{"compound": "Sc3VO6", "space_group": "R-3", "method": "DFT-r2SCAN", "density [g/cm³]": 4.08, "energy above competing phases [meV/atom]": 10, "cohesive energy [eV/atom]": 6.93}
{"compound": "bcc Y", "space_group": "Im-3m", "method": "r2SCAN+rVV10", "remark": "the magnetic order is undecided", "largest atomic moment [μB]": 0.26, "magnetisation [T]": 0.17, "size of the spin polarisation at Fermi level [%]": 29, "lead of parallel spins over the best other order [meV per magnetic atom]": 2.6}
{"compound": "CeCu4Si3", "space_group": "P4/mmm, No. 123", "method": "DFT-r2SCAN", "formation energy [eV per atom]": -0.37}
{"compound": "Y6MoO12", "space_group": "R-3, No. 148", "method": "the study of doping limits (r2SCAN, against HSE06's band edges)", "n-type doping limit below the conduction-band bottom [eV]": 0.28, "p-type doping limit above the valence-band top [eV]": 1.59}
{"compound": "sodium plumbite", "space_group": "P-1, No. 2", "method": "DFT-HSE06", "calculated band gap [eV]": 2.62}
{"compound": "Ba2SrSc2O6", "space_group": "I4/mmm, No. 139", "system": "neutral missing O atom (VO), O-rich chemical potentials", "method": "DFT-r2SCAN", "formation energy [eV]": 6.54}
{"compound": "BaRh3Ge2", "space_group": "Imma", "method": "DFT-PBEsol", "shear modulus [GPa]": 71, "Young's modulus [GPa]": 181}
{"compound": "Ti3Zn2O", "space_group": "P4132, No. 213", "system": "(110) slab", "method": "DFT-r2SCAN", "surface energy [J/m²]": 2.05}
{"compound": "Zr2BN", "space_group": "Cmcm, No. 63", "method": "DFT-r2SCAN", "elongation of the equilibrium shape": 1.02, "flatness of the equilibrium shape": 1.267, "share of the equilibrium shape on its main form of face [%]": 53, "mean surface energy of the equilibrium shape [J/m²]": 1.88, "formation energy of a 5 nm particle [eV per atom]": -1.157, "sphericity of the equilibrium shape": 0.86}
{"compound": "dithallium sulfide", "space_group": "P31m, No. 157", "method": "r2SCAN+rVV10", "bulk modulus [GPa]": 22}
{"compound": "V20Si4C7As", "space_group": "Cmm2", "system": "(011) surface", "method": "DFT-r2SCAN", "surface energy [J/m²]": 2.47}
{"compound": "monoclinic Cu2GeS3", "space_group": "Cc", "method": "DFT-r2SCAN", "volume [Å³ per atom]": 18.3}